tetragonal Cs2AlGaF8 [I4/mmm]
functional: PET-MAD-S 1.6+D3(BJ) (machine-learned potential)
remark: doubtful: the cell and its end members may not have kept one structure
ΔE_mix vs. P4/mmm CsAlF4 and P4/mmm CsGaF4: 1.001 meV per atom